Computed values

* ScGa2 (P6/mmm): r2SCAN meta-GGA density of electronic states g(E) within roughly 0.2 eV on either side of the Fermi level 0.368 states/eV per atom, mean Fermi speed 6.310 10⁵ m/s
* GaAl3N4 (Amm2), +2% uniaxial strain along [100]: PBEsol on HSE06 bands+SOC isotropically averaged electron mobility μ_e at room temperature 573.8 cm²/(V s), longitudinal electron mobility (parallel to stress, 300 K) 685.3 cm²/(V s), electron mobility μ_e at room temperature averaged over directions normal to the stress axis 518.1 cm²/(V s), hole mobility μ_h at room temperature (averaged over directions) 35.50 cm²/(V s), μ_h along the stress axis at room temperature 25.41 cm²/(V s), average μ_h normal to the stress axis at room temperature 40.55 cm²/(V s) [measured: Al0.75Ga0.25N (alloy, P63mc): electron mobility = 23.3 cm²/(V s) (film, 8.1e+18 carriers per cm³, n-type, Si-doped)]
* OsGaTl (I4mm): PET-OMat-S (machine-learned potential) formation energy per atom 0.46 eV/atom
* WPt2Ni (I-4m2): r²SCAN+SOC density of electronic states g(E) within roughly 0.2 eV on either side of the Fermi level 0.614 states/eV per atom, mean Fermi speed 4.035 10⁵ m/s
* SnZn4Te5 (P3m1): DFT (PBEsol) formation energy per atom -0.29 eV/atom
* GaAlInB2N5 (Cm): rMGGAC electron effective mass 0.38 m_e
* CdGa (P-6m2): HSE06 hybrid DFT calculated VBM–CBM gap 0.00 eV
* GeCl3 (R-3), on the lattice of SiCl3: HSE06+D3 (remark: without LO-TO splitting) highest-frequency Γ mode without LO–TO splitting 436 cm-1
* AgSbTe (C2/c): HSE06 hybrid DFT calculated direct band gap 0.855 eV
* MgZnSe2 (R3m): GAM hole eff. mass (directional harmonic avg.) 0.346 m_e, shear modulus (VRH average) 20.18 GPa, VRH Young's modulus 52.48 GPa, C11 77.14 GPa, C12 29.02 GPa
* Hf2Al (I4/mcm): HSE06 hybrid DFT V/N 20.5 Å³/atom
* HgCdSTe (P3m1): r²SCAN50 calculated direct band gap 2.540 eV
* Ru3AlNi2 (P3m1): r2SCAN meta-GGA a-axis length 2.695 Å, lattice constant c 12.09 Å, ρ 9.780 g/cm3, mean nearest-neighbor separation 2.511 Å
* RuPt5 (Cmmm): r2SCAN meta-GGA density of electronic states g(E) within roughly 0.2 eV on either side of the Fermi level 1.470 states/eV per atom
* CoAuBi3 (P21/m), +2% biaxial strain in the (001) plane, other dimensions held: HISS+SOC calculated VBM–CBM gap 0.00 eV
* GaSi2Ge (R3m): DFT (PBEsol) ρ_0λ averaged over transport directions 7.387 10⁻¹⁶ Ω m², in-plane ρλ product 10.18 10⁻¹⁶ Ω m², product of resistivity and electron mean free path along the c direction 4.770 10⁻¹⁶ Ω m², Hill-averaged Poisson ratio 0.375, speed of sound (longitudinal, polycrystalline) 4.808 km s⁻¹, transverse elastic wave velocity in the polycrystal 2.150 km s⁻¹
* Al3NPAs (Imm2): vdW-DF-C09 electron effective mass 0.15 m_e
* δ-AuSn (P63/mmc), +2.4% biaxial strain in the (0001) plane, other dimensions held: r²SCAN+D3(BJ) (remark: doubtful) strain energy 15.86 meV per atom
* Sn2ZrSe6 (R-3), -2.4% biaxial strain in the (0001) plane: optB88-vdW calculated VBM–CBM gap 0.16 eV
* SrPdP (P-6m2): AM05 V/N 21.6 Å³/atom
* CoNiTe2O2 (P4mm), -2.4% biaxial strain in the (001) plane: DFT (PBEsol) V/N 17.0 Å³/atom
* NbVB8 (C2/m), at 6 GPa: HISS density of electronic states g(E) within roughly 0.2 eV on either side of the Fermi level 0.242 states/eV per atom
* Ba3As2P4N8O6 (P-1): r²SCAN+SOC V/N 13.7 Å³/atom
* BaLaNi2As2 (P-3m1): HISS density of electronic states g(E) within roughly 0.2 eV on either side of the Fermi level 0.238 states/eV per atom
* SnAs2Te4 (R-3m): r2SCAN meta-GGA (remark: doubtful: the gap is so narrow that the bands may be inverted) hole eff. mass (directional harmonic avg.) 0.121 m_e
* VIr2Zn (P4/mmm), -2% biaxial strain in the (001) plane: r2SCAN meta-GGA (remark: without LO-TO splitting) highest-frequency Γ mode without LO–TO splitting 291 cm-1
* HfWGaC (P-3m1): PET-OMAD-S (machine-learned potential) min. optical phonon freq. at Γ (imag. as negative) 58.69 cm-1
* thortveitite-type chromium(II) pyrophosphate: DFT (PBEsol) (remark: not the ground state) magnetization M 0.73 μB/atom
* Hf3InN4 (Pm-3m): DFT (PBEsol) K_0 242 GPa
* In3Al2P4N (Imm2): HSE06 hybrid DFT calculated direct band gap 1.410 eV
* V5RuGe2 (P-4m2): r2SCAN meta-GGA a-axis length 4.706 Å, lattice constant c 4.758 Å, ρ 7.897 g/cm3, mean nearest-neighbor separation 2.420 Å
* RbIrTe2 (P6_3/mmc): MACE-MPA-0+D3(BJ) (machine-learned potential) shear modulus (VRH average) 24.53 GPa, VRH Young's modulus 63.40 GPa, C11 96.24 GPa, C12 40.88 GPa, C13 31.70 GPa, C33 66.76 GPa